DFT results

When IrCo3Al4 (P4/mmm) is calculated with DFT (PBEsol), the volume is 11.8 Å³/atom. We ran HSE06 hybrid DFT on HgCd2S3 (I-4m2) and found that its calculated direct gap E_g,dir is 1.488 eV. When Mg2YPd2 (I4/mmm) is calculated with r2SCAN meta-GGA, the electronic DOS in a window of about ±0.2 eV centered on the Fermi energy is 0.480 states/eV per atom. We ran r2SCAN+D4 on Sr3Bi2O4Te2 (R-3m) and found that its calculated electronic band gap is 1.18 eV.